DFT results

With harmonic transition-state theory on rev-vdW-DF2, we obtain for the reaction CH2C* → CH2* + C* on Si-terminated HfSi(210) (axes b < c < a) (remark: this method missed its lab check on barriers; the surface itself rearranges) a log10 of the backward rate constant in s⁻¹ (300 °C, per site at unit coverages) of 1.7.
With ωB97M-V//ωB97X-D3(BJ), we obtain for the gas-phase ion-pair formation e⁻ + GaMe3(NHMe2) → GaMe3⁻ + HNMe2⁺ + e⁻ (remark: not checked against measurements) a thermochemical threshold energy at 0 K of 9.25 eV.
Calculations on the reaction (O)2GaEt* + H2O → (O)2Ga(OH)* + C2H6 (co-reactant's ligand exchange; following O-H* + GaEt3 → O-GaEt2* + C2H6 and then O-H* + O-GaEt2* → (O)2GaEt* + C2H6; the grafted Ga is bonded to two O and two OH of the surface) on hydroxylated (010) surface of β-Ga2O3 with terminal and bridging OH densities of 5.8 and 5.8 nm⁻², respectively (lateral cell area of 1.37 nm²) with RPBE//r2SCAN+rVV10 (remark: r2SCAN+rVV10 missed its lab check on barriers; a higher saddle may lie on the way; the barrier may be largely the molecule's release from another site) yield an activation barrier (from the adsorbed state) of 1.52 eV, a transition-state energy (relative to the separated reactants) of 1.14 eV and a reverse barrier (from the adsorbed products) of 1.26 eV.
Calculations on the surface step Ir(CH2CHCH2)2* + H* → Ir(CH2CHCH2)* + CH3CHCH2* on the (111) face of iridium with harmonic transition-state theory on rev-vdW-DF2 (remark: this method missed its lab check on barriers; the barrier may be far too high, as the path may not begin at the reactant's lowest pose) yield a log10 of the forward rate constant in s⁻¹ (200 °C, per site at unit coverages) of 0.3, a log10 of the forward rate constant in s⁻¹ (300 °C, per site at unit coverages) of 2.5, a log10 of the forward rate constant in s⁻¹ (400 °C, per site at unit coverages) of 4.1 and a log10 of the backward rate constant in s⁻¹ (300 °C, per site at unit coverages) of 4.1.
With binary-encounter-Bethe (BEB) theory on Hartree-Fock orbitals with an ωB97M-V threshold, we obtain for gaseous AlMe(SMe) (name: (methanethiolato)(methyl)aluminium) (remark: not checked against measurements) a total electron-impact ionization cross section at 50 eV of 13.1 Å², a total electron-impact ionization cross section at 70 eV of 13.2 Å², a total electron-impact ionization cross section at 100 eV of 12.4 Å², a total electron-impact ionization cross section at 200 eV of 9.27 Å², a total electron-impact ionization cross section at 500 eV of 5.21 Å² and a total electron-impact ionization cross section at 1000 eV of 3.10 Å².
Calculations on NH3(a) + Cl(a) → NH2(a) + HCl(a) on Al3Ta(110) (Al-terminated) with optB88-vdW//rev-vdW-DF2 (remark: the same calculation in rev-vdW-DF2 missed its lab check; a lower minimum lies just before the saddle) yield an activation barrier from the separately adsorbed reactants of 1.35 eV.
Calculations on the O atom (of those within 4 Å) whose 1s level changes most at an O vacancy holding one H (charge -1; with two electrons trapped on metals) in non-crystalline In–Ga–Zn oxide with [In]:[Ga]:[Zn] = 5:1:6 with r2SCAN ΔSCF (remark: not checked against measurements; a learned potential made the glass; without the cell's charged background, about 0.2 eV higher per unit of positive charge; most sites may ionize in a larger cell; some sites aren't minima in HSE06; some sites include a lasting rearrangement of the glass; most sites are probably less stable than at charge +1) yield a core-level O 1s binding-energy shift (relative to its element's mean in the defect-free film, mean over 12 sites) of -0.29 eV, a core-level O 1s binding-energy shift (relative to its element's mean in the defect-free film, lowest of 12 sites) of -1.34 eV and a core-level O 1s binding-energy shift (relative to its element's mean in the defect-free film, highest of 12 sites) of 0.55 eV.
Calculations on the gas-phase reaction Ti(C5Me5)F3 → Ti(C5Me5)F2 + F with ωB97M(2)//PBE0-D3(BJ) yield a bond dissociation enthalpy at 298 K of 540.9 kJ/mol.
Calculations on a freestanding nanosheet of polar Pmn2_1-phase HfO2 with (011) faces and 5 cation layers (indexed on a 3.4 × 5.1 × 3.8 Å cell, 1×2 cell, with 1 × (O²⁻ added on the positive face and O²⁻ taken off on the negative face) per 87 Å² cell) with r2SCAN on r2SCAN+rVV10 geometries (remark: not checked against measurements; includes the effect of the field from its faces' net charge; it may have no barrier to the lower form; rough, as the bare film leaves this phase; only metastable) yield an energy change from the bare film (per pair of charges put on the faces, negative if favorable) of 4.419 eV.
With ωB97M-V/C-PCM//B3LYP-D4, we obtain for the aqueous cleavage of the Ge-Ge bond of GeH(OH)2-GeH3 (a cluster model of germanium) by OH⁻ (3 further explicit waters, etchant at 1 mol/L, associative path) (remark: this method missed its lab check) a Gibbs energy of the reactant complex relative to the separated reactants (25 °C) of 8.1 kJ/mol, a Gibbs energy of the first transition state relative to the separated reactants (Ge-O forms, 25 °C) of 31.0 kJ/mol, a Gibbs energy of the first intermediate relative to the separated reactants (adduct, 25 °C) of 13.5 kJ/mol, a Gibbs energy of the second transition state relative to the separated reactants (Ge-Ge breaks, 25 °C) of 43.4 kJ/mol, a Gibbs energy of the second intermediate relative to the separated reactants (with the bond broken and a new group on the center, 25 °C) of 32.6 kJ/mol and a Gibbs energy of the third transition state relative to the separated reactants (H transfer, 25 °C) of 60.3 kJ/mol.
With r2SCAN+rVV10, we obtain for a wurtzite-structured Al0.67Sc0.33N(0001) thin film with boron-terminated ZrB2(0001) top and bottom electrodes shorted together (8 cation planes thick, ordered alloy with zigzag chains of the rarer cation, AlB2-type ZrB2 strained to fit the film, abrupt single-domain model, at the interface that the polarization points away from) (remark: not checked against measurements) an areal density of contacts from the film's N to the electrode's B of 10.9 per nm², a shortest length of contacts from the film's N to the electrode's B of 1.56 Å, a mean length of contacts from the film's N to the electrode's B of 1.58 Å, an areal density of contacts from the film's Sc to the electrode's B of 21.7 per nm², a shortest length of contacts from the film's Sc to the electrode's B of 2.61 Å and a mean length of contacts from the film's Sc to the electrode's B of 2.75 Å.
With CCSD(T)//ωB97X-D3(BJ), we obtain for the gas-phase dissociative electron attachment e⁻ + ZrMe → Zr⁻ + CH3 (remark: not checked against measurements; a ground state's spin is unsure; spin-contaminated; an atom's spin-orbit lowering may be too small) a thermochemical threshold energy at 0 K of 2.26 eV.
With LDA, we obtain for charge-compensated Mg-doped tetragonal ZrO2 (P42/nmc) with Mg on 3.12% of cation sites and vacancies on 1.56% of O sites (coherent with the (111) plane of the polar phase at +3% biaxial strain, in its own most stable orientation, one SQS supercell (Zr31MgO63)) (remark: the same calculation in r2SCAN+rVV10 missed its lab check; the tetragonal cell is distorted, and is tetragonal only on average) a mean static permittivity (at fixed strain) of 30.5, a static permittivity normal to the film (at fixed strain, with its fourfold axis at about 55° to the film's normal) of 24.1, a lowest principal static permittivity (at fixed strain) of 21.1, a middle principal static permittivity (at fixed strain) of 29.2 and a highest principal static permittivity (at fixed strain) of 41.2.
With PBEsol, we obtain for Ta (space group Im-3m) (under (110)[1-10] shear, all other stress components relaxed) (remark: not checked against measurements; the functionals may not fail in the same way) an engineering shear strain at the peak stress of 30.3 %.
With ωB97M-V/SMD//B3LYP-D4 with no outer waters, we obtain for the aqueous equilibrium [Pt(H2O)4]²⁺ + C2O4²⁻ ⇌ [Pt(C2O4)(H2O)2] + 2 H2O (ligand, in any protonation state: oxalate) (remark: this method missed its lab check; the method's mean absolute error on like measurements is 8.1 log units) a log10 of the binding constant at 25 °C of 24.1 and a standard Gibbs energy of reaction at 25 °C of -137.8 kJ/mol.
With HSE06 on r2SCAN geometries, we obtain for a Zn atom (bonded to 4 O; 3.82 Å from the defect) at interstitial H (charge -1; as a hydroxyl; nearest metals Zn at 2.2 Å, In at 2.5 Å, In at 2.6 Å, Ga at 2.7 Å and Zn at 2.7 Å) in non-crystalline In–Ga–Zn oxide with [In]:[Ga]:[Zn] = 2:2:1 (remark: such values missed their lab check; a learned potential made the glass; metals trap two of the electrons, and in HSE06 such forms are almost never as stable as charge +1; includes a lasting rearrangement of the glass) a quadrupole coupling C_Q of ⁶⁷Zn of -21.6 MHz.